Calculated properties

[transition-state theory on ωB97M-V//r²SCAN+rVV10] methylated a-SiO2 representing SiOCH, with surface densities of 2.8 nm⁻² for Si-CH3 and 1.4 nm⁻² for OH, pyridine adsorbed, 1.45 nm² surface unit cell, gas-phase pressure of 10 Pa (remark: not checked against measurements; one patch of a glass that a learned potential made; the slab may have a lower form): log10 θeq of the intact molecule at 250 °C, neglecting reactions = -5.2